Simulation summary

Q: What does r²SCAN give for Zr2NbAl (space group Cmcm)?
A: The mean Zr Bader volume is 17.4 Å³, the mean Nb Bader volume is 22.9 Å³ and the mean Al Bader volume is 21.6 Å³.

Task: estimate the r²SCAN result for cubic intermetallic PtZn4 (space group No. 229).
Answer: interband ε2 at 3 eV 12 and interband ε2 at 5 eV 6.9